With HSE06, we obtain for RhCo7 in Fm-3m (remark: doubtful: the run may have ended in a false, metastable or unconverged electronic or spin state) a net magnetization of 1.8 μ_B/atom. With r2SCAN, we obtain for MnIr2Al3 in P4/mmm a net magnetization of 0.5 μ_B/atom. Calculations on SrRuTeO6 in P312 (-2.4% uniaxial strain along [0001]) with HSE06 yield a net magnetization of 0.2 μ_B/atom. Calculations on VRuAu2 in P4/mmm with LDA (remark: doubtful) yield a net magnetization of 0.3 μ_B/atom. With HSE06, we obtain for tetragonal SRO in I4/mcm (+1% biaxial strain in the (110) plane, other dimensions held) a net magnetization of 0.4 μ_B/atom. Measurements on unstrained SrRuO3 (GdFeO3-type orthorhombic perovskite, Pnma) find a saturation moment per atom of 0.32 μB (approximate). With PBEsol, we obtain for Co3SiAl2 in P4/mmm a net magnetization of 0.2 μ_B/atom. Calculations on Cs2KMoBr6 in Fm-3m with PBEsol+SOC yield a net magnetization of 0.3 μ_B/atom. With PBEsol, we obtain for CoPtF6 in R-3 (-1.6% biaxial strain in the (10-10) plane) a net magnetization of 0.4 μ_B/atom. Calculations on YCrF6 in R-3 (-4.5% biaxial strain in the (0001) plane, other dimensions held) with r2SCAN yield a net magnetization of 0.4 μ_B/atom. Calculations on Sc3Co2Ga in P4/mmm (-3.6% uniaxial strain along [001], other dimensions held) with HSE06 yield a net magnetization of 0.2 μ_B/atom. Calculations on rhombohedral lanthanum ferrite with PBEsol+SOC yield a net magnetization of 0.7 μ_B/atom. Measurements on LaFeO3 (orthorhombic perovskite, Pnma) find a saturation moment per atom of 0.0088 μB (single crystal, in a saturating field, weak ferromagnetic moment of canted antiferromagnet). Calculations on Co3MgC in Pm-3m (on the lattice of Co3ZnC) with HSEsol yield a net magnetization of 0.6 μ_B/atom. Calculations on Ta2W3Mn in R-3m with HSE06 yield a net magnetization of 0.6 μ_B/atom. Calculations on L12 FePt3 in Pm-3m with r2SCAN (remark: not the ground state) yield a net magnetization of 1.2 μ_B/atom. As measured, FePt3 (disordered, Fm-3m) has a saturation moment per atom of 1 μB (disordered by plastic deformation, 24.9 at.% Fe). Calculations on InGeCrF6 in P3 (+1.5% uniaxial strain along [11-20], other dimensions held) with rVV10 yield a net magnetization of 0.3 μ_B/atom. Calculations on V2TiMoS8 in Pmm2 with HSE06+D3(BJ) yield a net magnetization of 0.2 μ_B/atom. With optPBE-vdW, we obtain for L10 NiFe (-1.5% uniaxial strain along [100]) a net magnetization of 1.6 μ_B/atom. Experimentally, unstrained Fe0.5Ni0.5 (alloy, Fm-3m) has a saturation moment per atom of 1.56 μB (single crystal, 300 K, disordered, volume magnetization). With r2SCAN, we obtain for NdCuP2 in I-4m2 a net magnetization of 0.8 μ_B/atom. With r2SCAN, we obtain for FeMg2 in Cmcm a net magnetization of 0.8 μ_B/atom. Calculations on MnAu5 in P-62m (+6.75% shear strain between [0001] and [1-100]) with vdW-DF-cx yield a net magnetization of 0.7 μ_B/atom. Calculations on CrAu5 in Pmmm with AM05 yield a net magnetization of 0.0 μ_B/atom. With TM, we obtain for SrCu3O4 in Cmmm (-0.5% uniaxial strain along [010]) a net magnetization of 0.0 μ_B/atom. Calculations on NbVF6 in I4/mmm with WC yield a net magnetization of 0.0 μ_B/atom. Calculations on VRuIrGa in F-43m (at 4.5 GPa) with v2-sregTM yield a net magnetization of 0.3 μ_B/atom. Calculations on Ta2CrMn2Re in C2/m with r2SCAN+rVV10 (remark: doubtful) yield a net magnetization of 0.7 μ_B/atom. With HSE06, we obtain for manganese telluride in Cmc21 (-1.2% biaxial strain in the (100) plane) a net magnetization of 0.0 μ_B/atom. With HISS, we obtain for BaNi2Ge2O7 in I4/mmm (remark: not the ground state) a net magnetization of 0.3 μ_B/atom. With rMS-RPBEl, we obtain for Ca2MnO3 in Immm a net magnetization of 0.5 μ_B/atom. With r2SCAN+rVV10, we obtain for vanadium dioxide in P63/mmc a net magnetization of 0.3 μ_B/atom. With HSE06, we obtain for Sc3FeO in Pm-3m a net magnetization of 0.3 μ_B/atom. With HSE06, we obtain for FeNi5 in P2/m a net magnetization of 1.2 μ_B/atom. With optB88-vdW, we obtain for VFe2ScN in P4/mmm a net magnetization of 0.0 μ_B/atom.